* La2PtNiN (P4/mmm): HSE06 calculated bandgap 0.00 eV
* In2Ga2P3As (P3m1): HSE03 calculated bandgap 1.03 eV
* O1 Zn1: PBEsol calculated bandgap 0.72 eV [experimental value: band gap 3.3 eV (adamantine, 300 K)]
* In2 Sc2 Ti1 Zr1 (P-3m1): r²SCAN calculated bandgap 0.00 eV